Computed values

With r²SCAN+U, we obtain for K2CoF5 in Pmmm a magnetization M of 0.00 Bohr magnetons per atom.
Calculations on orthorhombic Ca$_{3}$YB$_{24}$ in Cmmm with DFT (r2SCAN) yield a n(Y 4d) per atom summed over filled states of 1.5, an E$_{F}$-referenced center of mass of the occupied Y 4d partial DOS of -4.60 eV, a n(B 2p) per atom summed over filled states of 2.5 and an E$_{F}$-referenced center of mass of the occupied B 2p partial DOS of -5.44 eV.
Calculations on orthorhombic LaAsS in Pnma with DFT (r2SCAN) yield a hull distance of 0.0 meV/atom, a crystal binding energy relative to isolated atoms of 5.16 eV/atom and a theoretical density of 5.60 g/cm^3.
Calculations on tetragonal MgPd$_{7}$Se$_{2}$ in I4/mmm with DFT (r2SCAN) yield an average Mg Bader charge of 1.62 e, an average Pd Bader charge of -0.19 e and an average Se Bader charge of -0.16 e.